Computed values

Within RPBE//rev-vdW-DF2, SiH<sub>2</sub>F<sub>2</sub>* → SiHF<sub>2</sub>* + H* on the Si/Ti-terminated C54-TiSi<sub>2</sub>(131) surface (lattice parameters a < b < c) (remark: not checked against measurements) is found to have an energy change of the surface reaction, each species adsorbed on its own of -0.44 eV.
Within rev-vdW-DF2, the step in which adsorbed CH<sub>3</sub>CH(CH<sub>3</sub>)NC(CH<sub>3</sub>)N and adsorbed O react to give adsorbed CH<sub>3</sub>C(CH<sub>3</sub>)NC(CH<sub>3</sub>)N and adsorbed OH on Cu(111) (remark: not checked against measurements) is found to have an energy change of the surface reaction, each species adsorbed on its own of -0.13 eV.
The reaction N (adatom) + Si (top layer) → N (top layer) + Si (adatom) (an adatom's exchange into the top layer) on clean silicon (001) 2×1 surface under an equibiaxial in-plane strain of +1.5% (slab model with a 2.44 nm² lateral cell) was studied in rev-vdW-DF2//r2SCAN+rVV10 (remark: not checked against measurements), where its net energy change on reaction, ΔE equals 0.52 eV.
*CH<sub>3</sub>OH → *CH<sub>3</sub>O + *H over Mo(111) was studied in RPBE//rev-vdW-DF2 (remark: not checked against measurements), where its energy change of the surface reaction, each species adsorbed on its own equals -0.92 eV.
Within rev-vdW-DF2, *CH<sub>2</sub>CCCHCHCH → *CH<sub>2</sub>CCCHCHC + *H over Rh(211) (remark: not checked against measurements) is found to have an energy change of the surface reaction, each species adsorbed on its own of -0.32 eV.
The reaction [C2H5O]* + Mo(PhEt)2 → [C2H5O]Mo(PhEt)* + PhEt (Mo(PhEt)2 = bis(ethylbenzene)molybdenum) at a full inhibitor layer of ethanol (bound by EtOH + OH* → C2H5O* + H2O; 5.4 per nm²), less one molecule per cell, on amorphous Al2O3 with 7.2 OH per nm² (1.11 nm² cell) was studied in rev-vdW-DF2//r2SCAN+rVV10 (remark: not checked against measurements; one patch of a glass that a learned potential made; the separated products may be too high; the slab has a lower form), where its overall reaction energy, separated reactants to separated products equals 2.12 eV.
the reaction Ru(C2H5)Cp(CO)2* → RuCp(CO)2* + C2H5* on Ru(10-15) was studied in optB88-vdW//rev-vdW-DF2 (remark: this method puts whole depositions too far uphill), where its energy change of the surface reaction, each species adsorbed on its own equals -1.67 eV.
Within r2SCAN+rVV10, the reaction O-H* + MoOF4 → O-MoOF3* + HF on amorphous TiO2 with 4.1 OH per nm² (1.46 nm² cell) (remark: not checked against measurements; one patch of a glass that a learned potential made) is found to have a reaction energy from the separated reactants to the adsorbed products of -0.99 eV, an overall reaction energy, separated reactants to separated products of -0.41 eV, a net reaction energy with reactants and products at infinite separation and the surface annealed of -0.54 eV and an energy cost of desorbing the volatile by-product of 0.58 eV.